TaNbAl2 (No. 225), cell parameters taken from TaNbMo2 | PET-OMat-S (machine-learned potential) (remark: without LO-TO splitting) | top optical phonon: 289 cm-1
B2 YRh | optB88-vdW (remark: without LO-TO splitting) | top optical phonon: 141 cm-1
W5Mo3 (R32) | PET-OMat-S (machine-learned potential) (remark: without LO-TO splitting) | top optical phonon: 257 cm-1
TiAgGa2 (No. 123) | PET-OMAD-S (machine-learned potential) (remark: without LO-TO splitting) | top optical phonon: 242 cm-1